scacchite (MnCl2), two-dimensional (2D) nanosheet, 3 monolayers by HSE06 (remark: not the ground state) -> electron affinity 3.20 eV
ScAlAs2 [R-3m], (11-20) surface, 7.6 Å film by PBEsol -> electron affinity 4.20 eV